Computed values

compound & space group & case & theory & calculated widest gap near the Fermi level [eV] & calculated gap between filled and empty levels [eV] \\
\hline
CdZn2Se2Te & Cm & neutral Se vacancy (next to 1 Cd and 3 Zn), 36-atom cell & r2SCAN+D4 & 1.616 & 1.616 \\
MgHg2S3 & Cmc21 & Br substituting for S (next to 3 Hg and 1 Mg), 1 in 18 & DFT (r2SCAN) & 1.126 & 0.000 \\